Calculated properties

Compound	Symmetry	System	Theory	Result	experimental value
double perovskite Ba2CdO6Re	-	-	DFT-r2SCAN	theoretical density 7.66 g/cc; signed distance to the hull of all other phases (positive above) -15 meV per atom; cohesion energy 5.31 eV/atom	-
CoKO6Si2	C2/c, #15	NM calculation	DFT-r2SCAN	formation energy -2.36 eV/atom	-
gamma-Ag3IS	-	-	r²SCAN+rVV10	theoretical density 6.97 g/cc; signed distance to the hull of all other phases (positive above) 21 meV per atom; cohesion energy 2.96 eV/atom	Ag3IS (β, Pm-3m): density = 6.86 g/cm³ (single crystal, measured density)
barium iodide (BaI2)	P-3m1, #164	-	rev-vdW-DF2	formation energy -1.78 eV/atom	BaI2 (Pnma): formation enthalpy = -602 kJ/mol (298 K)
lithium copper oxide (LiCuO2)	R-3m, #166	-	r²SCAN+rVV10	theoretical density 5.03 g/cc; cohesion energy 4.17 eV/atom	-
B2O6RbTa	R-3c, #167	-	DFT-r2SCAN	formation energy -2.77 eV/atom	-
silver tungsten bromide (Ag2WBr6)	C2/m, #12	-	r²SCAN+rVV10	formation energy -0.40 eV/atom	-
cesium actinium copper selenide (CsAc2CuSe4)	Cmcm, #63	-	r²SCAN+rVV10	bulk modulus of elasticity 42 GPa; modulus of rigidity (G) 20 GPa; Young's modulus (Y) 53 GPa	-